GW (G0W0 from PBEsol) gives CdTe6Zn5 (P-4m2) a calculated Eg^dir of 1.915 eV.

DFT-r2SCAN predicts that CaIn2O4 (Fd-3m) has a length of lattice vector a of 9.280 Å, a density of 5.547 g/cc, an average nearest-neighbor distance of 2.203 Å and a mean bond length at the O site for 4-fold coordination of 2.207 Å.

DFT-r2SCAN gives wurtzite BeO (+2% uniaxial strain along [11-20], other dimensions held) a strain energy of 3.454 meV atom⁻¹ and a tension-positive uniaxial stress of 8.534 GPa.

DFT-r2SCAN gives Ga3AlPAs3 (Amm2) (-0.75% biaxial strain in the (001) plane) (remark: without LO-TO splitting) an ω_max(Γ) of 386 cm⁻¹.

PET-MAD-S 1.6 (machine-learned potential) predicts that CuIn3La (I4mm) has an elastic stiffness c44 of 37.95 GPa, a polycrystalline Poisson's ratio ν (Hill average) of 0.294, a vL (polycrystal) of 3.944 km/s, an isotropic aggregate VS of 2.129 km/s and a Debye temperature ΘD from the average sound velocity of 247.2 K.

DFT-PBEsol gives CuPtTa (P-6m2) an E_form of -0.41 eV/atom.

DFT-HSE06 gives InPdTi6 (Pm-3) a N(E) within ~0.2 eV of EF of 0.572 states/eV per atom.

Experimentally, O2Zr (tetragonal, P42/nmc) has a smallest direct gap of 5.87 eV (film, nanostructure, 5 nm layers in Al2O3 nanolaminate, Al2O3 absorption subtracted, optical transmission and reflection). GLLB-SC gives tetragonal O2Zr (+2% uniaxial strain along [001], other dimensions held) a calculated Eg^dir of 7.360 eV.

DFT (LDA) predicts that vacancy-ordered double perovskite Cl6Cs2Hf has a lowest ω_opt(Γ) (< 0 if imaginary) of 57.43 cm⁻¹.

OFR2 predicts that CSTi2 (R3m) (on the lattice of Hf2CS) (remark: doubtful: the average over energy may be far from the value at the Fermi level itself, and can even change the other way) has a N(E) within ~0.2 eV of EF of 0.264 states/eV per atom.

DFT-r2SCAN predicts that AsGa2In3N4 (R3m) (+0.75% uniaxial strain along [0001]) has a length of lattice vector a of 3.540 Å, a lattice parameter c of 44.41 Å, a density of 6.356 g/cc, an average nearest-neighbor distance of 2.090 Å, a shortest N–neighbor distance in the first coordination shell of 1.921 Å and a distance from nitrogen to the furthest atom in its first coordination sphere of 2.188 Å.

r2SCAN-L gives Cu2NbTi (P4/mmm) (remark: doubtful: it includes the strain energy of another functional's geometry) an E_form of 0.03 eV/atom.

PET-OMat-S (machine-learned potential) gives Ba2O6RuSr (I4/m) (-0.5% biaxial strain in the (001) plane) (remark: not the ground state; without LO-TO splitting) an ω_max(Γ) of 694 cm⁻¹.

r2SCAN+SOC gives AgCuAl (Ama2) a cell volume per atom of 14.4 A^3/atom.

DFT-r2SCAN gives Fr2KLaI6 (Fm-3m) a mean high-frequency relative permittivity of 3.030, an orientationally averaged refractive index in the long-wavelength limit of 1.740 and a birefringence Δn (ne − no) of 0.000.

GFN1-xTB (tight binding) predicts that ordered In0.25Ga0.75P0.75As0.25 (Amm2) (+1% uniaxial strain along [001]) has a strain energy of 0.451 meV atom⁻¹ and a tension-positive uniaxial stress of 0.632 GPa.

DSH predicts that HfO4Sn (P2_1/c) has a calculated Eg^dir of 5.413 eV.

DFT-HSE06 predicts that AgCr4NiS8 (F-43m) (remark: doubtful) has a magnetic moment per atom of 0.65 Bohr magnetons per atom.

DFT-PBEsol gives MnNb2Ru (Fm-3m) (remark: without LO-TO splitting) an ω_max(Γ) of 199 cm⁻¹.

GFN1-xTB (tight binding) gives B3NP2 (Imm2) (+3.6% uniaxial strain along [001]) a cell volume per atom of 9.9 A^3/atom.

DFT (LDA) predicts that CsKNaP (P-3m1) (remark: doubtful: it relaxed to a cell whose proportions differ from the given one's by over 8%) has a hole conductivity effective mass (directional harmonic mean) of 2.668 mₑ.

SCAN gives HfAuAl (F-43m) (+1% biaxial strain in the (001) plane, other dimensions held) a calculated E_gap of 0.80 eV.

mBEEF predicts that Si2Ta (P4/nmm) (on the lattice of TaGe2) has a N(E) within ~0.2 eV of EF of 0.391 states/eV per atom.

r2SCAN0 gives InAl3P2As2 (R3m) a calculated Eg^dir of 3.537 eV.